Simulation summary

According to DFT (r2SCAN), the Sr_Ga defect in monoclinic Ga2O3 (ground-state structure at each charge state q) (remark: not checked against measurements) has a ΔV_rel (q = -1, EF = EV) of 18.1 Å^3, a relaxation volume for q = -1, EF at the CBM of 10.9 Å^3, a linear strain dependence of the formation energy under in-plane biaxial tension on (001), defect charge -1, Fermi level pinned at the valence band edge of -331 meV/% and a strain derivative of the defect formation energy under uniaxial tension along [100], charge state -1, Fermi level at the VBM of -67 meV/%.
According to DFT (r2SCAN), C on Si's site next to interstitial H in 3C-SiC (F-43m) (in its lowest form at each charge) (remark: not checked against measurements) has a ΔV_rel (q = +1, EF = EV) of -3.5 Å^3, a relaxation volume for q = +1, EF at the CBM of -4.0 Å^3, a linear strain dependence of the formation energy under in-plane biaxial tension on (001), defect charge +1, Fermi level pinned at the valence band edge of 67 meV/%, a minimum ∂E_form/∂ε over orientations, uniaxial tension along [110] with lateral relaxation, charge state +1, Fermi level at Ev of -41 meV/% and a maximum strain derivative of the defect formation energy over orientations, uniaxial tension along [110], charge state +1, Fermi level at the VBM of 112 meV/%.
According to DFT (r2SCAN), Bi on Ti's site in anatase TiO2 (I41/amd) (in its lowest form at each charge) (remark: not checked against measurements) has a ΔV_rel (q = +1, EF = EV) of 12.8 Å^3, a relaxation volume for q = +1, EF at the CBM of 12.3 Å^3, a linear strain dependence of the formation energy under in-plane biaxial tension on (001), defect charge +1, Fermi level pinned at the valence band edge of -84 meV/% and a strain derivative of the defect formation energy under uniaxial tension along [100], charge state +1, Fermi level at the VBM of -34 meV/%.
According to hybrid DFT (HSE06), the Mg_Al defect in θ-Al2O3 (ground-state structure at each charge state q) (remark: not checked against measurements) has a relaxation volume ΔV_rel of the 0 charge state of 6.1 Å^3.
At the RPBE level, Ti on Pt's site in Pt (Fm-3m) (remark: the same calculation in PBEsol missed its lab check) shows a relaxation volume ΔV_rel of -0.8 Å^3, a dE_f/dε for biaxial strain in the (111) plane, tension positive of 9 meV/% and a formation energy change per unit tensile strain under [100] uniaxial stress of 2 meV/%.
According to DFT (r2SCAN), C bound to the Al vacancy in cubic intermetallic NiAl (Pm-3m) (5 Ni and 1 Al around the C atom, Ni of the host moved out of lattice position) (remark: rough, from a coarse k-mesh) has a relaxation volume ΔV_rel of 1.4 Å^3.
At the DD-r2SCAN level, a Si_Hf-v_O pair in monoclinic hafnium zirconium oxide HfZrO4 (Pc) (ordered alloy, ground-state structure in each charge state) (remark: not checked against measurements) shows a relaxation volume ΔV_rel of the 0 charge state of 5.0 Å^3, a rate of change of formation energy with (001) in-plane biaxial tensile strain at charge 0 of -57 meV/% and a strain coefficient of the formation energy for uniaxial stress along [100], tension positive, charge state q = 0 of -40 meV/%.
According to DD-r2SCAN, the N_Si defect in c-Si (ground-state structure at each charge state q) has a ΔV_rel (q = -1, EF = EV) of -21.3 Å^3, a relaxation volume for q = -1, EF at the CBM of -18.6 Å^3, a linear strain dependence of the formation energy under in-plane biaxial tension on (001), defect charge -1, Fermi level pinned at the valence band edge of 167 meV/%, a minimum ∂E_form/∂ε over orientations, uniaxial tension along [110] with lateral relaxation, charge state -1, Fermi level at Ev of 2 meV/% and a maximum strain derivative of the defect formation energy over orientations, uniaxial tension along [110], charge state -1, Fermi level at the VBM of 154 meV/%.